## gas-phase ion-pair formation e⁻ + InH(NEt2) → In(NEt2)⁺ + H⁻ + e⁻
CCSD(T)//ωB97X-D3(BJ) results
remark: not checked against measurements
thermodynamic threshold energy at 0 K: 7.13 eV

## gas-phase dissociative electron attachment e⁻ + TeMe(SH) → TeMe⁻ + SH
B2GP-PLYP-D3(BJ)//ωB97X-D3(BJ) results
remark: not checked against measurements
thermodynamic threshold energy at 0 K: 0.56 eV

## dissociative electron ionisation of isolated SO(OH)2 (products: SO(OH), OH⁺, 2 e⁻), parent molecule: sulfurous acid
B2GP-PLYP-D3(BJ)//ωB97X-D3(BJ) results
remark: not checked against measurements
thermodynamic threshold energy at 0 K: 15.95 eV

## gas-phase dissociative ionization e⁻ + AlCpH2 → AlCpH⁺ + H + 2 e⁻
PBE0-D3(BJ)//ωB97X-D3(BJ) results
remark: not checked against measurements
thermodynamic threshold energy at 0 K: 8.56 eV

## dissociative electron capture by gaseous TeBr(NH2) to give Te(NH2) + Br⁻
ωB97M-V//ωB97X-D3(BJ) results
remark: not checked against measurements
thermodynamic threshold energy at 0 K: -1.05 eV

## electron-induced heterolytic cleavage CrH2 → CrH⁺ + H⁻ in the gas phase
ωB97M-V//ωB97X-D3(BJ) results
remark: not checked against measurements
thermodynamic threshold energy at 0 K: 8.90 eV

## gas-phase dissociative electron attachment e⁻ + AsHPh → AsPh⁻ + H
B2GP-PLYP-D3(BJ)//ωB97X-D3(BJ) results
remark: not checked against measurements
thermodynamic threshold energy at 0 K: 1.59 eV

## the gas-phase dissociative electron attachment e⁻ + SiO → Si + O⁻
CCSD(T)//ωB97X-D3(BJ) results
remark: not checked against measurements
thermodynamic threshold energy at 0 K: 6.73 eV

## gas-phase dissociative ionization e⁻ + Cu(OH)(Me-amd) → Cu(Me-amd)⁺ + OH + 2 e⁻, Me-amd: N,N'-dimethylacetamidinato
r2SCAN-D4//ωB97X-D3(BJ) results
remark: not checked against measurements
thermodynamic threshold energy at 0 K: 10.24 eV

## gas-phase dissociative ionization e⁻ + Te(NMe2)2 → Te(NMe2) + NMe2⁺ + 2 e⁻
PBE0-D3(BJ)//ωB97X-D3(BJ) results
remark: not checked against measurements; a ground state's spin is unsure; the ion is taken intact, though it has a lower isomer
thermodynamic threshold energy at 0 K: 10.32 eV

## the gas-phase dissociative ionization e⁻ + InMe(NMe2)2 → In(NMe2)2⁺ + CH3 + 2 e⁻
r2SCAN-D4//ωB97X-D3(BJ) results
remark: not checked against measurements; a ground state's spin is unsure
thermodynamic threshold energy at 0 K: 8.80 eV

## dissociative electron ionisation of an isolated HNO molecule giving neutral NH, O⁺ and 2 outgoing electrons
CCSD(T)//ωB97X-D3(BJ) results
remark: not checked against measurements
thermodynamic threshold energy at 0 K: 18.53 eV